1. α-cristobalite SiO2(101) surface with 4.9 single silanol groups/nm², reaction O-AlMeCl* + H2 → O-AlHCl* + CH4 (co-reactant's ligand exchange; following O-H* + AlMe2Cl → O-AlMeCl* + CH4; the grafted Al is bonded to one O and one OH of the surface), 1.63 nm² cell: r2SCAN+rVV10 highest occupied level of the slab relative to the vacuum level after the reaction and removal of any gaseous product -7.81 eV, slab LUMO energy relative to vacuum after the reaction step (any gaseous product removed) -1.87 eV, reaction-induced change in the cell's outward surface dipole, with any gaseous byproduct removed, relative to the surface before the step -0.08 e Å
2. AlN, Be-Hf pair (Be_Al–Hf_Al), charge -1, spin 1/2, about C1 symmetry, nucleus: Al with 4 N at 1.87 to 1.90 Å, 5.36 Å from the atom with the most spin: HSE06 hybrid DFT (remark: the isotropic part lacks core polarization) smallest-magnitude principal component of A(²⁷Al) 17.2 MHz, aluminum-27 A-tensor principal value ranked second by magnitude 17.3 MHz, largest-magnitude principal component of A(²⁷Al) 20.0 MHz
3. AlSb in #216, Al PKA, bonded to 4 Sb, 144-atom cell at 0 K, kicked along [0.27 -0.77 1], 48° from pointing at a bonded neighbour, on a line that passes 1.1 Å from the Al atom 4.2 Å ahead, one trajectory after a recoil of 9.95 eV: r2SCAN molecular dynamics PKA displacement at t = 3.98 fs 0.33 Å, PKA displacement at t = 5.34 fs 0.45 Å, PKA displacement at t = 8.13 fs 0.67 Å, PKA displacement at t = 11.05 fs 0.89 Å, PKA displacement at t = 17.32 fs 1.33 Å, PKA displacement at t = 23.91 fs 1.76 Å
4. otherwise clean Ge(001)-2×1, reaction NH2* → NH* + H* (decomposition of an adsorbed fragment; the group's H moves to a surface Ge atom that is three or more bonds from its site, and its N atom bonds to a surface Ge atom that is bonded to its site) at the two atoms of one dimer (Ge-NH2 and Ge-H), 2.56 nm² cell: rev-vdW-DF2//r2SCAN+rVV10 (remark: r2SCAN+rVV10 missed its lab check on barriers) energy barrier 1.73 eV, reverse barrier from an intermediate 1.23 eV
5. RuCl4* + H* → RuCl3* + HCl* step on the (110) surface of RuAl with mixed Al/Ru termination: rev-vdW-DF2 (remark: this method missed its lab check; only an estimate, as no saddle converged) activation barrier with respect to the separately adsorbed reactants 2.36 eV
6. C-type Y2O3, Al-H pair (Al_Y–H_i), charge +2, spin 1/2, on the Y site with 6 O at a mean 2.28 Å, about C1 symmetry, nucleus: O with 3 Y at 2.25 to 2.35 Å, with the most spin: HSE06 hybrid DFT ¹⁷O principal hyperfine coupling constant (smallest in magnitude) 80.3 MHz, ¹⁷O HFC principal value Aii (second largest in magnitude) 81.8 MHz, ¹⁷O A-tensor eigenvalue of largest magnitude -289 MHz, core spin-polarisation contribution to A_iso(¹⁷O) 105 MHz
7. wurtzite ZnO with zirconium substituted on 4.17% of cation sites and a compensating cation-vacancy concentration of 4.17% of cation sites, stress-free, one quasi-random Zn44Zr2O48 cell, lowest unconstrained path found for polarization reversal in 48 formula units: r2SCAN meta-GGA (remark: not checked against measurements) polarization switching barrier 61.4 meV per formula unit
8. all-amorphous HfO2-on-Al2O3 stack, O atom (bonded to 3 Al at 1.74 to 1.85 Å; 2.4 Å from the defect's centre; 3.0 Å into the amorphous Al2O3 from the interface) at an O vacancy (charge 0; 1.9 Å into the amorphous Al2O3 from the interface) in a stack: HSE06 ΔSCF (remark: atoms' shifts narrowly missed their lab check; one small model of the interface) ΔEB(O 1s) referenced to the average line position inside the a-Al2O3 layer without the defect -0.03 eV
9. reaction SiH3CH3* → CH3* + SiH3* on Ru/Si-terminated CsCl-type RuSi(110) precovered with 8.2 CH3 per nm², 0.97 nm² cell: optB88-vdW//rev-vdW-DF2 (remark: not checked against measurements; the surface itself rearranges; the layer rearranges into a higher form than its reference, and a lower one may exist) ΔEr (each adsorbed species calculated separately) 1.11 eV
10. regular N atom near the interface of Si4O5N2 on Si(001), 0.6 Å into the Si from interface 1, total charge +1, reaction: H in a bond of the channel → H on the interface's N: HISS (remark: one path at one site in one model; the products have a lower arrangement; not checked against measurements) reverse barrier 1.36 eV, ΔE = E_final − E_initial 0.22 eV
11. one Zr atom on a free-standing octahedral (1T) TiS2 monolayer missing one S atom from the upper face and a nearest S atom from the lower face: rev-vdW-DF2 on r2SCAN+rVV10 geometries (remark: the same calculation in r2SCAN+rVV10 missed its lab check; the empty opening is metastable) energy of the transition state for crossing the sheet, with the free atom as zero -5.85 eV, saddle-point energy for permeation through the sheet, relative to an adatom on the pristine sheet 1.05 eV
12. amorphous 1:1:2 indium-gallium-zinc oxide, O atom (bonded to 2 In and 2 Zn; 2.64 Å from the defect) at an O vacancy holding one H (charge +1; as H on metal; the missing O was bonded to 1 In, 1 Ga and 2 Zn; nearest metals Ga at 1.8 Å, Zn at 2.2 Å, In at 2.5 Å, Zn at 2.9 Å and Ga at 3.2 Å): HSE06 on r2SCAN geometries (remark: such values missed their lab check; a learned potential made the glass) nuclear quadrupole coupling constant C_Q of ¹⁷O -2.68 MHz
13. a-InGaO (In:Ga = 1:1), H atom (neighbours Ga at 1.69 Å (which has 4 O), In at 2.03 Å (4 O); nearest O at 2.53 and 2.54 Å) at an O vacancy with one H 4.3 Å away (charge -1; as H on metal; the missing O was bonded to 1 In and 2 Ga; the metals nearest to the vacant site are Ga at 1.6 Å, Ga at 1.7 Å, In at 1.8 Å, Ga at 2.7 Å and Ga at 4.2 Å): LAK on r2SCAN geometries (remark: such values missed their lab check, which had only other elements; a learned potential made the glass; metals trap two of the electrons, and in HSE06 such forms are almost never as stable as charge +1) ²H QCC (C_Q) 0.076 MHz, quadrupole asymmetry parameter η 0.07
14. amorphous 2:3:1 indium-gallium-zinc oxide, O atom (bonded to 3 Ga; 2.81 Å from the defect) at interstitial H (charge -1; as a hydroxyl; nearest metals Zn at 2.4 Å, Zn at 2.5 Å, In at 2.6 Å, Ga at 2.9 Å and Ga at 3.3 Å): LAK on r2SCAN geometries (remark: such values missed their lab check; a learned potential made the glass; metals trap two of the electrons, and in HSE06 such forms are almost never as stable as charge +1; includes a lasting rearrangement of the glass) nuclear quadrupole coupling constant C_Q of ¹⁷O 4.76 MHz
15. beta-Ga2O3 in #12, Sn-Zn pair (Sn_Ga–Zn_Ga), in its lowest form at each charge: HSE06 hybrid DFT (remark: the pair may not be bound; the supercell may bias an open shell's anisotropy; not checked against measurements) formation enthalpy change ΔHf of the defect (q = +2, EF = E_VBM) at -1.5% hydrostatic volumetric strain 206 meV, formation enthalpy change ΔHf of the defect (q = +2, EF = E_VBM) at +1.5% hydrostatic volumetric strain -203 meV, formation energy at -2% (001) biaxial strain relative to the unstrained crystal, charge state +2, Fermi level at the valence band maximum 434 meV, formation energy at +2% (001) biaxial strain relative to the unstrained crystal, charge state +2, Fermi level at the valence band maximum -284 meV, formation energy change ΔE_form at the VBM for defect charge +2 (uniaxial stress ∥ [100], -1% strain) 61 meV, formation energy change ΔE_form at the VBM for defect charge +2 (uniaxial stress ∥ [100], +1% strain) -58 meV
16. Si, Bi-F pair (Bi_Si–F_i), net spin 0 μB at charge +2 and 1 μB at charge +1: HSE06 hybrid DFT (remark: one charge is never the lowest (negative U); the pair isn't bound at some charges; such energies were too low in their lab check) vertical photoionization energy for electron emission from charge state +1 0.55 eV, Eem for hole capture at q = +1 (vertical, if radiative) 0.59 eV